HSE06 run on N_O + H near the interface of amorphous Al2O3 on amorphous InGaZn4O7, 2.2 Å into the amorphous InGaZn4O7 from interface 1 (remark: one site in one model; a metastable level; the glass itself may hold the carrier; the passivant doesn't stay bonded at the defect; its depth differs with its charge; this method missed its lab check) finished: thermodynamic transition level ε(+2/+1) relative to the valence band maximum of amorphous InGaZn4O7 = 0.48 eV
r2SCAN run on interstitial-type Ag defect near the boundary of non-crystalline HfO2 on non-crystalline InGaZn4O7, 3.7 Å into the amorphous InGaZn4O7 from interface 2, bonded to 4 O at charge +5, bonded to 3 O + 3 Zn at charge +1 (remark: one site in one model; a metastable level in HSE06; the glass itself may hold the carrier; includes a wider rearrangement of the stack; the defect moves or rebonds away from this site; its depth differs with its charge) finished: thermodynamic transition level ε(+4/+1) relative to the valence band maximum of amorphous InGaZn4O7 = 0.19 eV, thermodynamic transition level ε(+2/+1) relative to the valence band maximum of amorphous InGaZn4O7 = 0.09 eV